According to HSE06, an atomically thin sheet of In$_{2}$ScSbSe$_{2}$Te$_{4}$ has a calculated minimum vertical band gap of 1.019 eV. According to LDA, MnPtPdNi (space group Pmmm, orthorhombic) has a density of states within about 0.2 eV of the Fermi energy of 1.037 states/eV per atom, an average Fermi velocity of 2.966 10⁵ m/s, a DOS spin polarization near E$_{F}$ of 18.12 % and a maximum atom-resolved spin moment of 3.259 Bohr magnetons. At the PBE level, Mo$_{6}$CoIr (space group Pm$\bar{3}$, cubic) (+0.75% (111) biaxial strain) shows a V/N of 15.2 Å3/atom. According to PET-OMat-S (machine-learned potential), ScInN$_{2}$ (space group R$\bar{3}$m, rhombohedral) (-3.6% biaxial (0001) strain at constant perpendicular cell length) has a lowest zone-center optical phonon frequency (negative if imaginary) of 152.2 cm-1.